DFT results

compound & symmetry & case & functional & remark & result \\
\hline
Al4N2SbP & Pm & - & DFT (PBEsol) & - & DOS near EF (about ±0.4 eV) 0.130 states/eV per atom \\
MoSi3C4 & P3m1 & - & DFT (LDA) & doubtful: the average over energy may be far from the value at the Fermi level itself, and can even change the other way & DOS near EF (about ±0.4 eV) 0.237 states/eV per atom \\
Si2CGe & P3m1 & - & DFT (PBE) & - & DOS near EF (about ±0.4 eV) 0.233 states/eV per atom \\
NbVO4 & Pmn21 & - & DFT (PBE) & - & DOS near EF (about ±0.4 eV) 0.445 states/eV per atom; spin polarization around the Fermi energy 71.20 %; largest local spin magnetic moment μ_spin 1.704 μB \\
Co2Al5 & P63/mmc & neutral Al vacancy (next to 6 Al and 6 Co), 28-atom cell & DFT (PBEsol) & - & DOS near EF (about ±0.4 eV) 0.432 states/eV per atom \\
rock-salt HfN & Fm-3m & - & DFT (PBEsol) & - & DOS near EF (about ±0.4 eV) 0.285 states/eV per atom \\
ordered Sn0.5Si2Ge0.5C2 & Cm & - & optB88-vdW & - & DOS near EF (about ±0.4 eV) 0.095 states/eV per atom; mixing energy relative to SnSi4Ge5 and SnSi4C5 in the Cm structure 213.2 meV atom⁻¹ \\
TaSiC2 & R3m & - & DFT (LDA) & - & DOS near EF (about ±0.4 eV) 0.350 states/eV per atom \\